DFT results

Crystal	Space group	System	Theory	Energy in LDA above the mixture of its competing phases [meV per atom]
Mo3Ge2Si4	No. 69	compare: mixture	LDA against the same mixture relaxed again	17
Lu15MgTi7SbO40	No. 1	compare: mixture	LDA against the same mixture relaxed again	80
Ba8ScHf3Ta4O24	No. 221	compare: mixture	LDA against the same mixture relaxed again	-6
Ca4Hf3Ta2N10	No. 12	compare: mixture	LDA against the same mixture relaxed again	36
Sr5PtBi3	P63/mcm	compare: mixture	LDA against the same mixture relaxed again	46
NiPd3Be4	P4/mmm	compare: mixture	LDA against the same mixture relaxed again	11
Ca3Ir2	R-3	compare: mixture	LDA against the same mixture relaxed again	186
TbFeSi	No. 129	compare: mixture	LDA against the same mixture	-97
Cs2PtGe2	No. 2	compare: mixture	LDA against the same mixture relaxed again	76
Al2Si2O7	No. 14	compare: mixture	LDA against the same mixture relaxed again	39
NaAuIn3Pb	Cmcm	compare: mixture	LDA against the same mixture relaxed again	7
Mo20FeSi42	No. 3	compare: mixture	LDA against the same mixture relaxed again	49